Relaxed structures from a DFT study of V on B's site at the perfect screw dislocation in BN (F-43m)

They can include metastable forms and reference structures, such as a clean host or a free molecule. Learned potentials proposed many of the starting structures, and made any amorphous part.

The defect in the dipole's cell (B287N288V, charge -2, net moment 2 μB), relaxed in r2SCAN:
576
Lattice="13.5706 -12.5353 1.2763 13.1723 12.5353 -1.2763 0 0 10.2107" pbc="T T T"
B 9.375 6.518 -0.5
N 9.377 8.069 -0.491
N 10.88 3.885 -0.361
N 16.789 6.021 -0.351
B 18.268 6.552 -0.424
B 10.865 8.583 -0.353
N 15.32 3.92 -0.272
B 12.359 4.415 -0.315
B 16.794 4.455 -0.321
N 12.354 5.974 -0.341
B 13.829 6.511 -0.312
N 13.826 8.073 -0.286
B 15.292 8.613 -0.277
N 10.876 10.118 -0.26
N 13.87 1.814 -0.159
B 15.333 2.353 -0.191
N 15.278 10.18 -0.198
B 12.315 10.67 -0.173
B 9.504 0.194 0.008
B 13.907 0.245 -0.024
B 25.02 0.184 0.043
B 2.741 0.278 0.027
N 8.151 -0.384 0.247
N 20.978 -0.252 0.227
B 7.048 0.39 0.241
N 2.707 1.846 0.172
B 4.155 2.396 0.25
N 11.04 -2.404 0.253
B 21.162 -1.719 0.291
N 4.157 3.951 0.335
N 19.829 -2.371 0.361
B 5.637 4.482 0.447
N 9.57 -4.485 0.464
B 19.914 -3.912 0.465
B 8.083 -1.859 0.485
N 7.13 1.868 0.499
N 21.993 3.916 0.55
B 21.961 2.339 0.608
B 7.136 6.557 0.577
B 6.577 -3.9 0.772
N 6.574 -2.334 0.819
B 8.648 2.336 0.784
N 8.641 3.898 0.751
B 19.009 4.485 0.837
N 10.126 5.975 0.826
N 19.009 6.04 0.81
N 5.091 -4.419 0.871
N 20.425 1.947 0.867
N 17.53 3.948 0.947
B 10.131 4.416 0.852
B 11.611 6.497 0.91
B 16.048 6.535 0.946
N 11.614 8.047 0.939
B 17.535 2.381 1.037
N 13.106 3.897 0.995
B 14.579 4.433 0.994
N 14.573 5.998 0.966
N 16.042 8.101 0.968
B 13.081 8.59 1
B 3.557 -1.812 1.085
N 11.659 1.794 1.075
N 16.069 1.84 1.11
B 13.121 2.331 1.076
N 13.078 10.15 1.084
B 14.523 10.697 1.122
B 16.09 0.27 1.247
N 10.286 -0.321 1.341
N 14.648 -0.273 1.292
N 25.861 -0.307 1.251
N 3.505 -0.238 1.254
N 18.905 -0.229 1.293
B 0.544 0.243 1.295
B 11.713 0.221 1.262
B 4.924 0.322 1.332
B 20.261 0.434 1.295
B 14.692 -1.84 1.422
N 11.825 -10.768 1.512
B 13.288 -10.221 1.496
B 13.255 -3.945 1.548
N 13.238 -2.381 1.464
N 17.649 -2.346 1.521
B 10.294 -1.881 1.527
B 19.097 -1.783 1.524
N 4.908 1.879 1.522
N 13.288 -8.644 1.568
B 14.756 -8.104 1.565
N 14.753 -6.538 1.586
B 11.79 -6.042 1.642
B 16.226 -6 1.603
N 11.788 -4.479 1.608
N 16.214 -4.44 1.575
B 17.689 -3.905 1.607
V 22.304 -0.115 1.569
B 24.216 2.299 1.609
B 10.313 -8.133 1.717
N 10.314 -6.562 1.725
N 19.211 -6.503 1.739
N 8.834 -2.417 1.706
B 6.365 2.414 1.701
N 20.704 -4.415 1.826
B 8.826 -3.95 1.782
N 22.732 1.896 1.752
N 6.388 3.95 1.771
B 7.885 4.449 1.935
B 21.248 4.462 1.916
N 7.886 6.004 1.924
B 7.328 -5.995 1.965
N 7.329 -4.437 1.968
B 22.213 -3.875 1.99
B 9.379 6.516 2.047
N 22.296 -2.338 2.129
N 19.742 3.997 2.085
B 18.268 6.555 2.133
N 9.389 8.062 2.063
B 4.342 -3.901 2.205
N 9.427 1.779 2.222
B 19.742 2.467 2.156
N 10.88 3.884 2.19
B 12.36 4.414 2.237
B 16.794 4.46 2.234
N 12.356 5.973 2.212
N 16.789 6.024 2.204
B 13.831 6.51 2.241
B 10.878 8.568 2.208
N 4.325 -2.328 2.283
B 23.756 -1.871 2.337
B 5.79 -1.795 2.251
N 18.261 1.883 2.325
B 10.896 2.316 2.274
N 15.32 3.922 2.283
N 13.829 8.072 2.268
B 15.295 8.613 2.277
N 10.913 10.1 2.32
N 13.871 1.815 2.396
B 15.333 2.355 2.366
N 15.282 10.18 2.356
B 12.345 10.668 2.396
N 1.318 -0.27 2.531
N 5.701 -0.205 2.532
B 13.908 0.247 2.534
B 18.236 0.297 2.511
N 12.466 -0.295 2.581
N 23.838 -0.35 2.648
N 16.813 -0.246 2.579
B 9.505 0.194 2.561
B 25.151 0.224 2.603
B 2.747 0.279 2.577
N 14.073 -10.721 2.719
B 15.522 -10.175 2.748
N 15.443 -2.358 2.74
B 12.494 -1.861 2.72
B 16.899 -1.814 2.73
N 2.712 1.848 2.722
N 15.513 -8.61 2.828
N 14.002 -4.458 2.834
B 15.469 -3.92 2.82
N 11.041 -2.401 2.806
N 8.152 -0.383 2.801
B 7.049 0.39 2.793
B 4.158 2.397 2.801
N 11.072 -8.641 2.935
B 12.539 -8.123 2.879
B 16.98 -8.067 2.876
N 12.54 -6.554 2.896
N 16.979 -6.509 2.9
B 14.009 -6.022 2.864
N 18.456 -4.417 2.937
B 11.046 -3.958 2.897
N 4.159 3.952 2.887
B 9.57 -6.03 3.047
B 18.462 -5.974 2.967
N 9.572 -4.479 3.017
B 19.953 -3.875 3.019
N 19.958 -2.324 2.952
B 8.083 -1.857 3.039
B 5.636 4.48 2.998
B 20.485 0.413 3.14
N 7.13 1.868 3.051
B 22.029 2.383 3.085
N 22.007 3.946 3.122
B 7.132 6.545 3.128
N 8.08 -6.519 3.18
B 6.577 -3.898 3.327
B 21.52 -1.843 3.302
B 8.648 2.336 3.335
N 8.64 3.896 3.303
N 5.091 -4.417 3.427
N 6.574 -2.332 3.372
N 20.515 1.932 3.356
B 10.131 4.413 3.404
B 19.014 4.485 3.398
N 10.128 5.967 3.378
N 19.011 6.041 3.372
N 21.653 -0.365 3.48
N 13.106 3.897 3.549
N 17.532 3.953 3.505
B 14.579 4.434 3.548
N 14.573 5.997 3.521
B 11.613 6.489 3.465
B 16.048 6.535 3.501
N 11.619 8.037 3.496
N 16.042 8.101 3.523
B 3.56 -1.812 3.639
N 11.659 1.794 3.628
B 13.122 2.332 3.631
B 17.541 2.388 3.588
B 13.086 8.584 3.556
N 13.089 10.145 3.643
N 16.074 1.844 3.668
B 14.532 10.696 3.68
N 25.919 -0.296 3.829
N 3.508 -0.238 3.807
N 19.082 -0.207 3.781
B 11.714 0.221 3.817
B 16.098 0.274 3.809
N 10.287 -0.32 3.895
N 14.653 -0.27 3.853
B 0.578 0.248 3.863
B 22.975 0.196 3.877
B 4.926 0.322 3.885
B 13.316 -10.197 4.043
N 13.242 -2.378 4.018
B 14.698 -1.837 3.978
N 11.876 -10.731 4.059
N 13.303 -8.629 4.12
B 14.765 -8.094 4.116
N 14.761 -6.53 4.138
N 16.225 -4.431 4.125
B 13.258 -3.941 4.1
N 17.684 -2.328 4.066
B 10.295 -1.88 4.081
B 19.168 -1.762 4.062
N 4.909 1.879 4.075
B 11.795 -6.035 4.195
B 16.233 -5.992 4.154
N 11.792 -4.475 4.162
B 17.707 -3.89 4.155
N 22.816 1.796 4.207
B 10.322 -8.112 4.27
N 10.321 -6.551 4.279
N 19.211 -6.506 4.291
B 8.826 -3.949 4.337
N 8.834 -2.416 4.26
B 6.365 2.413 4.253
N 6.387 3.947 4.324
N 20.707 -4.441 4.386
B 7.329 -5.992 4.524
N 7.329 -4.435 4.524
B 7.883 4.443 4.489
B 21.259 4.448 4.462
N 7.885 5.992 4.478
B 22.215 -3.947 4.565
N 22.237 -2.427 4.634
N 19.763 3.951 4.629
B 9.381 6.497 4.603
N 9.389 8.033 4.616
B 19.778 2.388 4.681
N 10.88 3.882 4.744
B 18.27 6.551 4.689
B 4.343 -3.901 4.761
N 4.325 -2.329 4.838
B 5.79 -1.795 4.806
N 9.426 1.778 4.775
B 10.895 2.315 4.828
N 15.321 3.922 4.838
B 12.359 4.412 4.791
B 16.797 4.457 4.789
N 12.355 5.969 4.766
N 16.79 6.023 4.759
B 13.83 6.508 4.796
N 13.828 8.069 4.823
B 10.87 8.561 4.751
B 15.294 8.612 4.832
N 10.882 10.108 4.841
B 23.711 -1.891 4.851
N 18.294 1.868 4.862
B 15.337 2.356 4.919
N 15.282 10.178 4.913
B 12.33 10.664 4.936
B 18.338 0.312 5.012
N 13.873 1.816 4.95
N 1.333 -0.27 5.093
N 12.467 -0.294 5.135
N 23.723 -0.33 5.079
N 5.7 -0.205 5.086
N 16.875 -0.242 5.113
B 9.504 0.194 5.114
B 13.912 0.247 5.088
B 25.133 0.215 5.137
B 2.755 0.28 5.135
N 14.09 -10.713 5.273
B 15.531 -10.171 5.301
N 15.456 -2.352 5.288
B 12.495 -1.861 5.272
B 16.926 -1.808 5.272
B 7.048 0.389 5.347
N 2.715 1.849 5.278
B 11.102 -10.219 5.411
N 15.518 -8.606 5.381
B 12.549 -8.118 5.431
B 16.982 -8.066 5.428
N 12.544 -6.551 5.449
B 14.014 -6.018 5.416
N 14.006 -4.455 5.385
B 15.477 -3.915 5.37
N 11.041 -2.401 5.36
N 8.151 -0.384 5.354
B 4.159 2.397 5.355
N 4.159 3.951 5.441
N 11.083 -8.642 5.484
N 16.981 -6.509 5.452
B 18.461 -5.977 5.518
N 18.456 -4.421 5.489
B 11.046 -3.958 5.45
N 19.947 -2.34 5.509
B 9.57 -6.032 5.602
N 9.572 -4.481 5.571
B 19.948 -3.891 5.571
B 8.082 -1.858 5.592
N 7.129 1.866 5.605
B 22.035 2.312 5.621
B 5.635 4.477 5.551
N 8.08 -6.526 5.738
N 22.013 3.894 5.654
B 7.128 6.536 5.682
B 21.468 -1.859 5.808
B 6.576 -3.899 5.882
N 6.574 -2.333 5.927
N 20.517 1.853 5.916
B 8.647 2.334 5.889
N 8.639 3.893 5.858
B 19.023 4.455 5.946
N 10.125 5.964 5.935
N 19.016 6.023 5.921
N 5.091 -4.419 5.982
N 21.543 -0.394 5.973
B 10.13 4.41 5.96
B 11.609 6.49 6.017
N 11.609 8.039 6.044
B 20.438 0.37 6.098
B 17.557 2.373 6.14
N 13.105 3.897 6.102
N 17.54 3.939 6.054
B 14.579 4.433 6.101
N 14.572 5.997 6.074
B 16.048 6.533 6.054
N 16.041 8.099 6.076
B 13.077 8.585 6.108
B 3.56 -1.812 6.195
N 11.658 1.794 6.181
N 16.087 1.839 6.216
B 13.122 2.332 6.183
N 13.07 10.144 6.19
B 14.519 10.694 6.232
N 10.286 -0.321 6.447
N 14.668 -0.27 6.397
N 25.889 -0.306 6.359
N 3.509 -0.239 6.365
N 19.086 -0.223 6.383
B 0.565 0.244 6.408
B 11.713 0.221 6.368
B 22.897 0.172 6.356
B 4.925 0.322 6.441
B 16.128 0.272 6.351
B 14.702 -1.836 6.524
N 11.882 -10.743 6.602
B 13.325 -10.203 6.594
N 13.243 -2.378 6.568
N 17.679 -2.334 6.617
B 10.294 -1.881 6.633
B 19.165 -1.796 6.636
N 4.907 1.878 6.63
N 13.304 -8.633 6.672
B 14.766 -8.096 6.67
N 14.76 -6.532 6.691
B 11.794 -6.041 6.748
B 16.232 -5.994 6.707
N 11.79 -4.478 6.714
N 16.224 -4.433 6.677
B 13.258 -3.942 6.652
B 17.702 -3.896 6.705
N 22.814 1.753 6.729
B 10.323 -8.133 6.82
N 10.318 -6.564 6.831
N 19.208 -6.511 6.844
N 8.834 -2.418 6.814
B 6.364 2.412 6.807
N 20.699 -4.453 6.938
B 8.825 -3.952 6.89
N 6.385 3.945 6.878
B 7.882 4.441 7.043
B 21.256 4.419 7.014
N 7.881 5.99 7.033
B 7.33 -6.004 7.074
N 7.329 -4.441 7.077
B 22.206 -3.963 7.108
N 22.226 -2.453 7.133
N 19.765 3.926 7.185
B 9.374 6.501 7.159
B 18.27 6.546 7.236
N 9.371 8.04 7.171
B 4.343 -3.902 7.313
N 9.425 1.778 7.329
B 19.768 2.355 7.291
N 10.879 3.884 7.298
B 12.358 4.414 7.344
B 16.797 4.452 7.338
N 12.353 5.973 7.319
N 16.79 6.019 7.308
B 13.828 6.51 7.348
B 10.856 8.564 7.302
N 4.325 -2.329 7.392
B 23.694 -1.901 7.378
B 5.79 -1.796 7.359
N 18.292 1.853 7.427
B 10.895 2.315 7.381
N 15.321 3.919 7.387
N 13.825 8.071 7.373
B 15.292 8.612 7.383
N 10.852 10.094 7.385
N 13.873 1.814 7.499
B 15.338 2.352 7.468
N 15.277 10.178 7.462
B 12.303 10.663 7.49
N 23.709 -0.357 7.554
N 1.313 -0.274 7.643
N 5.7 -0.205 7.64
B 13.913 0.245 7.634
B 18.334 0.292 7.615
N 12.468 -0.296 7.683
N 16.868 -0.25 7.669
B 9.504 0.194 7.667
B 25.107 0.2 7.671
B 2.744 0.277 7.689
N 14.085 -10.72 7.825
N 15.446 -2.357 7.837
B 12.494 -1.862 7.823
B 16.906 -1.816 7.819
N 2.708 1.845 7.832
B 15.528 -10.175 7.855
N 15.515 -8.61 7.934
N 14.002 -4.459 7.937
B 15.47 -3.921 7.921
N 11.04 -2.404 7.911
N 8.151 -0.384 7.906
B 7.048 0.389 7.901
B 4.155 2.395 7.909
B 11.091 -10.241 7.959
N 11.076 -8.659 8.035
B 12.544 -8.128 7.984
B 16.979 -8.07 7.982
N 12.539 -6.559 8.001
N 16.977 -6.513 8.005
B 14.01 -6.023 7.968
N 18.447 -4.429 8.041
B 11.044 -3.962 8.002
N 19.916 -2.343 8.04
N 4.155 3.948 7.994
B 18.456 -5.983 8.071
N 9.57 -4.487 8.123
B 19.935 -3.9 8.119
B 8.082 -1.859 8.144
B 5.632 4.475 8.105
B 9.569 -6.043 8.153
B 21.451 -1.839 8.247
N 7.129 1.867 8.159
B 21.989 2.301 8.231
N 22.006 3.885 8.209
B 7.122 6.536 8.234
N 8.081 -6.544 8.284
B 6.577 -3.902 8.432
N 21.58 -0.41 8.356
B 8.648 2.335 8.443
N 8.639 3.896 8.411
N 5.092 -4.422 8.531
N 6.574 -2.335 8.479
N 20.506 1.835 8.541
B 10.13 4.415 8.513
B 19.015 4.464 8.495
N 10.123 5.972 8.488
N 19.012 6.026 8.466
N 17.533 3.94 8.603
N 14.572 5.997 8.625
B 11.608 6.496 8.57
B 16.047 6.533 8.604
N 11.608 8.047 8.596
N 16.041 8.099 8.626
B 3.557 -1.813 8.745
N 11.659 1.794 8.733
B 13.122 2.331 8.734
B 17.541 2.372 8.695
N 13.105 3.897 8.653
B 14.579 4.432 8.651
B 13.076 8.588 8.658
N 13.069 10.147 8.739
N 16.074 1.837 8.765
B 14.516 10.695 8.78
N 14.654 -0.273 8.945
N 25.851 -0.315 8.91
N 3.504 -0.239 8.915
B 22.881 0.117 8.867
B 11.713 0.22 8.919
B 16.104 0.267 8.899
N 10.286 -0.321 8.999
N 19.039 -0.25 8.955
B 0.536 0.238 8.963
B 20.528 0.244 9.037
B 4.923 0.322 8.992
B 13.309 -10.213 9.148
N 13.239 -2.382 9.12
B 14.693 -1.84 9.075
N 11.866 -10.758 9.151
N 13.296 -8.641 9.225
B 14.759 -8.102 9.223
N 14.754 -6.538 9.244
N 16.214 -4.442 9.23
B 13.255 -3.946 9.204
N 17.642 -2.349 9.161
B 10.294 -1.882 9.185
B 19.088 -1.806 9.156
N 4.907 1.878 9.182
B 24.237 2.282 9.246
B 11.79 -6.046 9.301
B 16.225 -6.001 9.26
N 11.788 -4.482 9.266
B 17.685 -3.909 9.257
N 22.803 1.743 9.301
B 10.316 -8.144 9.374
N 10.315 -6.571 9.383
N 19.203 -6.514 9.397
B 8.825 -3.954 9.44
N 8.834 -2.419 9.365
B 6.365 2.413 9.36
N 6.386 3.948 9.431
N 20.681 -4.454 9.49
B 7.329 -6.005 9.622
N 7.329 -4.442 9.626
B 7.884 4.447 9.596
B 21.243 4.438 9.566
N 7.883 6.002 9.585
B 22.171 -3.944 9.66
N 22.155 -2.431 9.679
N 19.745 3.96 9.732
B 19.739 2.405 9.822
B 4.342 -3.902 9.863
N 4.324 -2.329 9.942
B 23.654 -1.895 9.933
B 5.79 -1.796 9.909
N 9.426 1.779 9.881
B 10.896 2.316 9.932
N 18.261 1.86 9.973
N 23.634 -0.421 10.085
N 1.309 -0.273 10.191
N 12.465 -0.296 10.236
N 16.821 -0.253 10.215
N 5.7 -0.205 10.191
B 18.263 0.281 10.155
N 14.065 -10.727 10.381
B 15.517 -10.179 10.41
N 15.438 -2.362 10.394
B 12.493 -1.863 10.376
B 16.89 -1.819 10.374
N 15.508 -8.615 10.487
B 12.535 -8.133 10.538
B 16.976 -8.072 10.535
B 14.006 -6.027 10.522
N 13.999 -4.462 10.491
B 15.465 -3.925 10.477
N 11.067 -8.663 10.59
N 12.536 -6.562 10.554
N 16.972 -6.518 10.558
B 18.451 -5.987 10.625
N 18.435 -4.438 10.596
B 11.044 -3.962 10.554
B 9.567 -6.04 10.704
N 8.078 -6.534 10.834
